{"compound": "reaction Ni(tmeda)Cl2* → Ni(CH3N(CH3)CH2CHN(CH3)CH3)Cl2* + H* on Al/Ni-terminated NiAl(110) precovered with 7.3 CH3 per nm²", "system": "1.64 nm² cell, tmeda: tetramethylethylenediamine", "method": "rev-vdW-DF2", "remark": "this method missed its lab check on clean surfaces' barriers", "barrier height from the adsorbed reactant to the transition state [eV]": 2.87, "ETS − E(gas-phase reactant) [eV]": 1.75, "difference in gas-referenced transition-state energy between the covered and clean surfaces (covered − clean) [eV]": 1.20}
{"compound": "the reaction Sc(Me-amd)3* → Sc(Me-amd)2* + Me-amd* on Al/Sc-terminated Al3Sc(111) precovered with 6.9 CH3 per nm²", "system": "2.03 nm² cell, Me-amd: N,N'-dimethylacetamidinate", "method": "rev-vdW-DF2", "remark": "this method missed its lab check on clean surfaces' barriers; the layer rearranges into a higher form than its reference, and a lower one may exist; no saddle, and the path may rise further", "top of the proposed energy profile, referenced to the adsorbed reactant [eV]": 1.26, "apparent activation energy along the proposed path, relative to the reactant in the gas phase [eV]": 0.39}
{"compound": "a-InZnO (In:Zn = 5:1)", "system": "In atom (neighbours O at 2.02, 2.14, 2.23 and 2.36 Å; H at 1.75 Å; nearest metal In at 3.16 Å; 1.75 Å from the defect) at an O vacancy with one H 2.1 Å away (charge -1; as H on metal; the missing O was bonded to 3 In; the metals nearest to the vacant site are In at 1.7 Å, In at 1.8 Å, In at 2.2 Å, In at 3.6 Å and In at 3.9 Å)", "method": "LAK on r²SCAN geometries", "remark": "such values missed their lab check, which had only other elements; a learned potential made the glass; the structure isn't a minimum in HSE06; metals trap two of the electrons, and in HSE06 such forms are almost never as stable as charge +1", "¹¹⁵In nuclear quadrupole coupling constant (C_Q) [MHz]": -414, "asymmetry parameter of the nuclear quadrupole interaction": 0.67}
{"compound": "one adsorbed Ir atom on a (111)-oriented Pt substrate compressed by 3% along both in-plane directions", "method": "RPBE", "remark": "not checked against measurements", "surface migration energy by the hopping mechanism, easiest direction [eV]": 0.206}
{"compound": "α-cristobalite SiO2(101) surface with 4.9 single silanol groups/nm²", "system": "reaction O-Ta(NtBu)(NMe2)2* + NH3 → O-Ta(NtBu)(NH2)(NMe2)* + HNMe2 (co-reactant's ligand exchange; following O-H* + Ta(NtBu)(NMe2)3 → O-Ta(NtBu)(NMe2)2* + HNMe2; the grafted Ta is bonded to one O of the surface), 1.63 nm² cell", "method": "transition-state theory on r²SCAN+rVV10", "remark": "this method missed its lab check on barriers; a lower path may exist", "log10 k for the surface reaction of the adsorbed reactant (k in s⁻¹, 300 °C)": 6.2, "log10 k for the surface reaction of the adsorbed reactant (k in s⁻¹, 400 °C)": 7.2}
{"compound": "p(2×2)-reconstructed clean Ge(100) with buckled dimers", "system": "one impact of a neutral 15 eV Ar atom, incident along the normal, on a line that passes 1.00 Å from Ge 1.6 Å below the top and 1.57 Å from Ge 3.0 Å below the top, slab at 0 K, depths below the host's highest atom, negative above it", "method": "r²SCAN molecular dynamics", "remark": "one trajectory, not a mean", "projectile kinetic energy at 1.3 fs [eV]": 15.03, "projectile kinetic energy at 8.9 fs [eV]": 14.99, "projectile kinetic energy at 16.6 fs [eV]": 14.66, "projectile kinetic energy at 24.4 fs [eV]": 13.24, "projectile kinetic energy at 33 fs [eV]": 9.42, "projectile kinetic energy at 39.2 fs [eV]": 6.40}
{"compound": "In2O3 with an amorphous structure", "system": "O atom (bonded to 4 In; 3.36 Å from the defect) (the higher in shift of 2 such) at an O vacancy with one H 2.1 Å away (charge -1; as H on metal; the missing O was bonded to 3 In; the metals nearest to the vacant site are In at 1.6 Å, In at 1.8 Å, In at 2.1 Å, In at 3.6 Å and In at 3.8 Å)", "method": "r²SCAN", "remark": "not checked against measurements; a learned potential made the glass; it may ionize in a larger cell; metals trap two of the electrons, and in HSE06 such forms are almost never as stable as charge +1; without the cell's charged background, about 0.2 eV higher per unit of positive charge; with the core hole its sign may differ", "initial-state O 1s core-level binding energy shift relative to the O average in the defect-free film [eV]": 0.34, "O 1s binding energy shift in the initial-state approximation, relative to the same atom without the defect [eV]": 0.02}
{"compound": "aniline adsorbed on GaN(0001), with H on three in four of the top Ga atoms", "system": "coverage 0.95 per nm², intact", "method": "r²SCAN+rVV10", "remark": "not checked against measurements; the slab has an unscreened polarization field; a bond of the surface opens", "E_ads (negative for stable adsorption) [eV]": -1.91}
{"compound": "2H-aluminum nitride", "system": "pair made of a vacancy on the Al sublattice and a Ga-for-Al substitution, charge -1, spin 1, about C1 symmetry, nucleus: Al with 4 N at 1.87 to 1.89 Å, 1.87 Å from the atom with the most spin", "method": "r²SCAN on HSE06 geometries", "e²qQ/h of ²⁷Al [MHz]": 2.94, "net spin within the atom's Voronoi cell [electrons]": -0.002}
{"compound": "single H atom on free-standing 1L h-BN with a 21.8° 5–7 tilt grain boundary and B–B bonds", "system": "the relaxed defect's two sides differ, and one is called the upper", "method": "RPBE-D3(0) on r²SCAN+rVV10 geometries", "remark": "r2SCAN+rVV10 missed the one such barrier measured; partly strain, at r2SCAN+rVV10's lattice constant", "energy of the penetration transition state with respect to the isolated atom [eV]": 0.19, "energy relative to ½ H2 at the transition state for passing through [eV]": 2.47, "penetration TS energy referenced to an adatom on the defect-free sheet [eV]": 0.24}
{"compound": "the gas-phase dissociative electron attachment e⁻ + c-C4H3F5 → C4H2F5 (SMILES FC1[CH]C(F)(F)C1(F)F) + H⁻", "system": "parent molecule: 1,1,2,2,3-pentafluorocyclobutane", "method": "CCSD(T)//ωB97X-D3(BJ)", "remark": "not checked against measurements", "thermochemical threshold at 0 K [eV]": 3.70}
{"compound": "SiHI2–H bond-breaking step SiH2I2* → SiHI2* + H* on Si-terminated t-MoSi2(112) with 4.0 N(CH3)2 nm⁻² preadsorbed", "system": "1.24 nm² cell", "method": "harmonic transition-state theory on optB88-vdW//rev-vdW-DF2", "remark": "the same calculation in rev-vdW-DF2 missed its lab check on clean surfaces' barriers; the surface itself rearranges", "300 °C reverse rate constant per site at unit coverages, log10(k/s⁻¹)": 3.8}
{"compound": "Cu(dmap)2 adsorbed on Al/Cu-terminated η2-CuAl(001) (axes b < c < a)", "system": "dmap: 1-dimethylamino-2-propoxide", "method": "rev-vdW-DF2", "remark": "this method missed its lab check on binding energies", "ΔG of adsorption at 200 °C and a pressure of 10 Pa, harmonic adsorbate model [eV]": -3.41, "ΔG of adsorption at 300 °C and a pressure of 10 Pa, harmonic adsorbate model [eV]": -3.10, "ΔG of adsorption at 400 °C and a pressure of 10 Pa, harmonic adsorbate model [eV]": -2.78}
{"compound": "WSi2 (tungsten disilicide)", "space_group": "I4/mmm, tetragonal", "system": "Ir-for-Si substitution, rich limits set by the pure elements or spontaneous vacancies, ignoring other compounds", "method": "RPBE on r²SCAN geometries", "remark": "not checked against measurements; may not be converged with the cell's size", "defect formation energy of dissolved Ir, W-rich chemical potentials, bulk Ir reference [eV]": 1.92, "defect formation energy of dissolved Ir, Si-rich chemical potentials, bulk Ir reference [eV]": 2.38}
{"compound": "Ge4Se3S", "space_group": "P-1", "system": "W on Ge's site, an ordered alloy, on the 2i site with 1 S + 2 Se neighbours at a mean 2.53 Å", "method": "HSE", "remark": "spin-orbit coupling matters here, and is left out; less sure for a partly filled d or f shell", "(0/1+) defect level above the top of the valence band [eV]": 0.73, "(0/1+) defect level below the bottom of the conduction band [eV]": 0.73, "(1-/0) defect level above the top of the valence band [eV]": 0.99, "(1-/0) defect level below the bottom of the conduction band [eV]": 0.48}
{"compound": "4H-SiC(0001) surface with each topmost Si atom terminated by one OH group", "system": "band of the O-H stretch of hydrogen-bonded OH bonded to Hf and Si (the higher in wavenumber of 2 such; one mode per cell) at the reacting site after the step O-H* + Hf(NMe2)4 → O-Hf(NMe2)3* + HNMe2, 1.0 nm² cell", "method": "r²SCAN+rVV10", "remark": "an idealized termination; the product may have lower forms", "harmonic frequency [1/cm]": 3563, "harmonic frequency with H replaced by D [1/cm]": 2593}